Simulation summary

Compound & Symmetry & System & Theory & Remark & Defect formation energy [eV] \\
\hline
ordered PtS$_{0.8}$Se$_{0.6}$Te$_{0.6}$ & P1, no. 1 & neutral selenium vacancy (site 1 of 3), 30-site supercell, all Δμ = 0 relative to the elemental phases & PET-MAD-S 1.6 (machine-learned potential) & doubtful: it includes the strain energy of another functional's geometry & 1.62 \\
Ba$_4$TaRu$_3$O$_{12}$ & R$\bar{3}$m, no. 166 & neutral barium vacancy (site 1 of 2), 40-site supercell, all Δμ = 0 relative to the elemental phases & PBEsol & doubtful & 6.03 \\